| formula | space group | functional | direction-averaged hole mass m_h (harmonic mean) [m_e] |
|---|---|---|---|
| NaGeAs | P6₃mc | r²SCAN | 0.354 |
| strontium ruthenium zinc hydride SrRuZnH₆ | R3m | WC | 5.251 |